According to LDA, a free-standing 2D crystal of ordered TiNCl0.5Br0.5 (space group Pmm2, #25) (N = 2 layers) (remark: doubtful: the gap is so narrow that the bands may be crossed or inverted) has a theoretical band gap Eg of 0.12 eV.